NiCuTe in P4/nmm, (001) surface, 11.5 Å film / DFT-PBEsol / work function: 4.3 eV
NiPt in P3m1, (11-20) surface, 6.7 Å film / DFT-HSE06 (remark: doubtful) / work function: 4.7 eV
SrRuGe3 in I4mm, (100) surface, 11.1 Å film / r2SCAN+SOC / work function: 3.8 eV
VCoSi in R-3m, (11-20) surface, 5.6 Å film / DFT-r2SCAN / work function: 4.4 eV
Sr₂Cu (101) in No. 140, film thickness 7.7 Å / HSEsol / work function: 2.5 eV
AgCu₉ (110) in No. 123, film thickness 3.7 Å / DFT-r2SCAN / work function: 4.6 eV
Sr₃In₄Ge₂ (110) in No. 12, film thickness 4.3 Å / DFT-PBEsol / work function: 3.1 eV
TiRuPtAl (110) in No. 99, film thickness 8.9 Å / DFT-HSE06 / work function: 4.6 eV
SrMgZn₂Ge₂ (112̄0) in No. 164, film thickness 8.6 Å / GAM (remark: doubtful) / work function: 3.1 eV
NiCuAl₄ (101̄0) in No. 164, film thickness 4.9 Å / MS0 / work function: 4.4 eV
Ti₃Ir₂Pd (101) in No. 123, film thickness 11.1 Å / r2SCAN+SOC / work function: 4.2 eV
GdFe₂B₂ (100) in No. 139, film thickness 7.2 Å / DFT-r2SCAN / work function: 4.3 eV
HfAgZn, (100) film, about 8 Å thick (on the ordered crystal's own axes), with Cu for the outermost Ag / vdW-DF2 / work function: 4.2 eV
ZrNCl (zirconium nitride chloride), C-on-N substitution (C_N) in a sheet, 1 out of 8 / DFT-r2SCAN / work function: 6.9 eV
Pd4Ag in Immm, (001) surface, 20.8 Å film / N12 / work function: 4.7 eV
HfTaSi, (001) film, thickness ≈ 7 Å, indices referred to the ordered cell, Ti substituted for the outermost Hf / TM / work function: 3.8 eV
LaCuAlSi₂ (100) in No. 119, film thickness 4.1 Å / DFT-PBEsol / work function: 3.9 eV
Ba2Pt6SiAs in R-3m, (11-20) surface, 10.0 Å film / DFT-HSE06 / work function: 4.3 eV
Ba₂MgAu, (110) film, thickness ≈ 8 Å, indices referred to the ordered cell, Ni substituted for the outermost Au / rev-vdW-DF2 / work function: 2.6 eV
TaRu₅Si₄, (101) film, thickness ≈ 9 Å, indices referred to the ordered cell, Co substituted for the outermost Ru / DFT-PBEsol / work function: 4.8 eV
Cu₂Ni₃Sn₂ (010) in No. 8, film thickness 9.7 Å / DFT-r2SCAN / work function: 4.5 eV
HfTa2Al2, (100) film, about 11 Å thick (on the ordered crystal's own axes) / DFT-PBEsol / work function: 4.2 eV
Ta₃Mo₂Fe (101) in No. 123, film thickness 9.0 Å / DFT-r2SCAN / work function: 3.7 eV
LaCo2Zn5, (010) film, about 7 Å thick (on the ordered crystal's own axes), with Ag for the outermost Zn / DFT-PBEsol / work function: 4.2 eV
Pt₅NiGeSi₂ (010) in No. 38, film thickness 17.3 Å / r2SCAN+rVV10 / work function: 5.2 eV
YPtNi (101̄0) in No. 189, film thickness 17.6 Å / r2SCAN+rVV10 / work function: 3.5 eV
VGe2 in I4/mmm, (100) surface, 6.5 Å film / HSEsol / work function: 4.7 eV
La₃AuGa₃Ge₂ (101̄0) in No. 189, film thickness 18.9 Å / r2SCAN+D3(BJ)-ATM+SOC / work function: 2.5 eV
LaCoAl in P21/c, (100) surface, 9.4 Å film / DFT-PBEsol / work function: 2.8 eV
TaP in I41md, (100) surface, 8.3 Å film / DFT-r2SCAN / work function: 4.8 eV
Ti4FePd3 in P4/mmm, (110) surface, 8.0 Å film / DFT (LDA) / work function: 3.9 eV
CaPtAl in P4/nmm, (100) surface, 8.4 Å film / DFT-HSE06 / work function: 3.4 eV